Computed values

Crystal & System & Method & Remark & Result \\
\hline
hexagonal La$_{2}$O$_{3}$(0001) hydroxylated to 10.0 OH groups/nm² & Al atom (in AlClHO; bonded to O and Cl, and to 2 O of the surface) of the adsorbed product of the step O-AlCl2* + H2O → O-AlCl(OH)* + HCl (earlier: AlCl3 monomer binds at O-H and loses Cl as HCl), θ = 0.83 nm⁻² & PBEsol ΔSCF on r²SCAN+rVV10 geometries & its lab check passed, but had no case like this; one of several forms of this termination; the surface is metastable, as it has a lower form; its calibration, in a metal, may not carry over; the product may have lower forms; a little less sure, as it converged slowly & Al 2p3/2 binding energy (referenced to the vacuum level of the adsorbate-free surface, calibrated to one measured line) 77.29 eV \\
pristine p(2×2)-reconstructed Ge(100) with buckled dimers & Al atom (in C4H10AlO; bonded to O and C, and to 2 Ge of the surface) of the adsorbed product of the step AlMe2(OiPr) → AlMe(OiPr)* + Me*, θ = 0.78 nm⁻² & r²SCAN ΔSCF on r²SCAN+rVV10 geometries & its lab check passed, but had no case like this; its calibration, in a metal, may not carry over; the product may have lower forms & Al 2p3/2 binding energy (referenced to the vacuum level of the adsorbate-free surface, calibrated to one measured line) 78.69 eV \\
adsorbate-free Al (111) facet & surface Al atom (bonded to 8 Al, and to F of the adsorbate; 0.3 Å above the adsorbate-free surface's top heavy atom; one of 2 alike) beside reacted MoF6 (split into F4Mo (on Al) and 2 × F (on Al)), θ = 0.91 nm⁻² & r²SCAN ΔSCF on r²SCAN+rVV10 geometries & its lab check passed, but had no case like this; other products may be lower & E$_{B}$(Al 2p3/2) (E$_{F}$ = 0, calibrated to one experimental line) 72.86 eV; Al 2p3/2 CLS relative to the substrate component 0.21 eV; Al 2p3/2 initial-state shift vs. the substrate line -0.07 eV; Al 2p3/2 core-level shift from the substrate line (final-state part only) 0.28 eV \\
hydroxylated α-Al$_{2}$O$_{3}$(0001) termination with 15.3 μ-OH/nm² & Al atom (in a molecule with no bond to the surface; bonded to 3 C) of intact adsorbed Al2Me6, θ = 0.73 nm⁻² & HSE06 ΔSCF on r²SCAN+rVV10 geometries & its lab check passed, but had no case like this; partly dissociated, with a bond stretched by over 18%; its calibration, in a metal, may not carry over & Al 2p3/2 binding energy (referenced to the vacuum level of the adsorbate-free surface, calibrated to one measured line) 76.79 eV \\
AlN(0001) slab with three F adatoms per four first-layer Al atoms & surface Al atom (bonded to 3 N, and to C of the adsorbate; 1.6 Å below the adsorbate-free surface's top heavy atom) beside reacted ZnEt2 (split into C2H5Zn (on F) and C2H5 (on Al)), θ = 1.00 nm⁻² & r²SCAN ΔSCF on r²SCAN+rVV10 geometries & its lab check passed, but had no case like this; the slab has an unscreened polarization field; the slab's own field lowers the top's lines by roughly 0.55 eV against the substrate's; its calibration, in a metal, may not carry over; other products may be lower & Al 2p3/2 binding energy (referenced to the vacuum level of the adsorbate-free surface, calibrated to one measured line) 79.13 eV \\
α-cristobalite SiO$_{2}$(101) surface with 2.4 OSi(CH3)3 and 2.4 OH groups per nm² & Al atom (bonded to H and 2 C, and to O of the surface) of intact adsorbed AlHMe2, θ = 0.61 nm⁻² & HSE06 ΔSCF on r²SCAN+rVV10 geometries & its lab check passed, but had no case like this; one of several forms of this termination; its calibration, in a metal, may not carry over & Al 2p3/2 binding energy (referenced to the vacuum level of the adsorbate-free surface, calibrated to one measured line) 77.46 eV \\
adsorbate-free Cu (111) facet & Al atom (bonded to 3 H and N, and to 3 Cu of the surface) of intact adsorbed AlH3(NMe3), θ = 1.14 nm⁻² & r²SCAN ΔSCF on r²SCAN+rVV10 geometries & its lab check passed, but had no case like this; its calibration, in a metal, may not carry over; at best metastable, as a reacted form is lower & E$_{B}$(Al 2p3/2) (E$_{F}$ = 0, calibrated to one experimental line) 73.31 eV \\
pristine C54 TiSi$_{2}$(001) & Al atom (in CH3AlCl2; bonded to C and 2 Cl, and to 2 Si and 2 Ti of the surface) of reacted AlMeCl2 (inserted into a surface bond), θ = 0.64 nm⁻² & r²SCAN ΔSCF on r²SCAN+rVV10 geometries & its lab check passed, but had no case like this; the thin slab distorts; the surface is metastable, as it has a lower form; its calibration, in a metal, may not carry over; other products may be lower & E$_{B}$(Al 2p3/2) (E$_{F}$ = 0, calibrated to one experimental line) 74.18 eV \\
bare β-Si3N4(0001) & Al atom (bonded to 3 N of the surface) of reacted AlMe2(OiPr) (split into Al (on N), 2 × CH3 (on Si) and C3H7O (on Si)), coverage 0.67 per nm² & HSE06 ΔSCF on r²SCAN+rVV10 geometries & its lab check passed, but had no case like this; the surface is metastable, as it has a lower form; its calibration, in a metal, may not carry over; other products may be lower & Al 2p3/2 binding energy (referenced to the vacuum level of the adsorbate-free surface, calibrated to one measured line) 80.37 eV \\
Si$_{0.5}$Ge$_{0.5}$(100) with Si–OH and Ge–H on every dimer, alternating sides along the dimer row & Al atom (in C2H6Al; bonded to 2 C, and to O of the surface) of the adsorbed product of the step O-H* + AlMe3 → O-AlMe2* + CH4, θ = 0.82 nm⁻² & r²SCAN ΔSCF on r²SCAN+rVV10 geometries & its lab check passed, but had no case like this; one random arrangement of the alloy; its calibration, in a metal, may not carry over; the product may have lower forms & Al 2p3/2 binding energy (referenced to the vacuum level of the adsorbate-free surface, calibrated to one measured line) 78.61 eV \\